{"compound": "BaRh", "space_group": "P63/mmc", "method": "optB86b-vdW", "density of states within about 0.2 eV of the Fermi energy [states/eV per atom]": 0.612, "average electron speed at the Fermi level [10⁵ m/s]": 5.265}
{"compound": "Ge3Sn4", "space_group": "R3m", "method": "r²SCAN", "density of states within about 0.4 eV of the Fermi energy [states/eV per atom]": 0.078}
{"compound": "MgMoN2", "space_group": "P63/mmc", "system": "uniaxial [0001] strain of +2%", "method": "DD-r2SCANH", "calculated minimum direct band gap [eV]": 2.344}
{"compound": "ordered Mg0.5Cd0.5S0.5Se0.5", "space_group": "P3m1", "system": "external pressure of 3 GPa", "method": "r²SCAN", "static ε_r": 7.4}